Calculated properties

ordered WS1.5Se0.5 (P3m1, No. 156), neutral sulfur antisite on the selenium site (S_Se), 24-atom host supercell
functional: HSE06@PBE
computed widest gap near the Fermi level: 1.457 eV
computed gap between filled and empty levels: 1.457 eV

Sc2Ge2Te5 (P-3m1), I substituting for Te (next to 3 Sc), 1 in 20
functional: rev-vdW-DF2
computed widest gap near the Fermi level: 0.583 eV
computed gap between filled and empty levels: 0.000 eV